Simulation summary

scheelite-type NaYMo2O8 (I-4, No. 82) | r2SCAN+rVV10 | magnetic moment per atom 0.0 μ_B/atom
CaCu3Ga2 (P6/mmm, No. 191) | DFT-r2SCAN | magnetic moment per atom 0.0 μ_B/atom